Calculated properties

Mo_Al near the a-Al2O3/monolayer MoS2 interface, d = 5.0 Å from interface 1 into a-Al2O3, local coordination 4 × O by r2SCAN+rVV10 (remark: one site in one model; includes a wider rearrangement of the stack; not converged with the cell's size; the same calculation in HSE06 missed its lab check) → transition level above valence band of monolayer MoS2 (+2/+1) 1.15 eV
singly coordinated O bonded to one Si near the a-SiO2/monolayer MoS2 interface, depth in a-SiO2 = 1.1 Å, relative to interface 1 by TASK (remark: one site in one model; one charge is only metastable; the same calculation in HSE06 missed its lab check) → transition level above valence band of monolayer MoS2 (0/-1) -0.53 eV
interstitial oxygen close to the interface of a-HfO2 on 1L MoS2, 0.1 Å into the monolayer MoS2 from interface 2, bonded to 3 Hf at charge +2, bonded to 3 Hf at charge -2 by HSE06+D3(BJ) (remark: one site in one model; includes a wider rearrangement of the stack; the defect moves or rebonds away from this site; its depth differs with its charge; this method missed its lab check) → transition level above valence band of monolayer MoS2 (0/-2) 1.95 eV, transition level below conduction band of monolayer MoS2 (0/-2) 0.17 eV, transition level above valence band of amorphous HfO2 (0/-2) 2.85 eV, transition level below conduction band of amorphous HfO2 (0/-2) 2.70 eV